Calculated properties

Compound & Symmetry & System & Theory & Remark & Result \\
\hline
Ag1 Ba1 Mg2 Si1 & I4mm, #107 & - & vdW-DF-cx & - & density of states within about 0.4 eV of the Fermi level 0.447 states/eV per atom \\
Nb2FePd & P4/mmm & - & MACE-MPA-0 (machine-learned potential) & - & volume 16 Å³ per atom \\
Hf1 Mn2 O3 & P$\bar{6}$2c, #190 & - & r²SCAN & - & net moment 1.3 μB per atom \\
(010) C4 Cr1 Hf2 Ti1 surface & C2/m, #12 & 4.7 Å slab & r²SCAN & - & density of states within about 0.2 eV of the Fermi level 0.343 states/eV per atom; spin polarisation near the Fermi level 26.86 %; largest spin moment on one atom 1.825 μB \\
(110) Mn3 Mo1 Ti2 surface & P4/mmm, #123 & 4.2 Å slab & r²SCAN & doubtful & net moment 0.9 μB per atom \\
Nb2 Pt1 Si2 & P4/mbm, #127 & neutral Si antisite on the Pt site (SiPt), cell size N$_{atoms}$ = 30 & r²SCAN & - & mean outward shift of the defect site's first shell of neighbours 0.017 Å; largest shift of a host atom 0.093 Å \\
(100) Co1 Cu1 Pt1 surface & I4mm, #107 & 4.0 Å slab & HSE06 & - & net moment 0.8 μB per atom \\
PdAl2 & Fm-3m & Pt substituting for Al, 1 in 32 & r²SCAN & - & lattice constant a 5.899 Å; mean distance from the doped site to its 4 nearest neighbours 2.750 Å; change in volume per atom -0.127 % \\
ordered Ge$_{0.8125}$Si$_{0.1875}$ & R3m, #160 & Ge-site Pb (PbGe) (site 9 of 13), 1 in every 39 substituted & B1WC & - & calculated widest gap near the Fermi level 0.879 eV; calculated gap between filled and empty levels 0.879 eV \\
Mo3 S2 Se4 & Cm, #8 & ultrathin sheet, thickness 1 layer & r2SCAN+D3(BJ) & - & cleavage energy 0.5 J/m² \\
Co13 Pt3 & P$\bar{6}$m2, #187 & Pt-site Ga (GaPt) (site 1 of 2), 1 in every 9 substituted & r²SCAN & - & density of states within about 0.4 eV of the Fermi level 0.806 states/eV per atom; spin polarisation near the Fermi level -67.46 %; net spin moment of the cell 75.37 μB; largest spin moment on one atom 2.049 μB \\
Ru2Co2NiSi10 & - & (110) film, about 9 Å thick (on the ordered crystal's own axes), with V for the outermost Co & HSE06 & - & net moment 0.2 μB per atom \\
Nb1 S3 Se1 Sn1 & P3m1, #156 & Sn-site Sb (SbSn) (next to 6 S), 1 in every 6 substituted & r2SCAN+D3(BJ) & - & substitution energy 1.3 eV \\
Al7 C4 Ge1 O4 & R3m, #160 & pair in the middle configuration & LDA & doubtful: it includes the strain energy of another functional's geometry & interaction energy of the pair (negative for attraction) -1.293 eV \\
ordered Hf$_{0.4}$Zr$_{0.6}$Se$_{1.4}$Te$_{0.6}$ & Cm, #8 & - & r2SCAN+D3(BJ) & - & lattice constant a 23.60 Å; lattice constant b 3.837 Å; lattice constant c 9.269 Å; density 6.368 g/cm³; mean distance to the nearest neighbour 2.711 Å; β of the conventional cell 103.3 ° \\
Ca3 La3 Pd4 & C2, #5 & neutral La vacancy (VLa) (site 1 of 2), cell size N$_{atoms}$ = 30 & v2-sregTM & - & density of states within about 0.4 eV of the Fermi level 0.666 states/eV per atom \\